Computed values

Q: What does optB86b-vdW give for the (10-10) surface of α-Ta2C (space group P-3m1) (10.7 Å film)?
A: The density of states within about 0.2 eV of the Fermi energy is 0.718 states/eV per atom.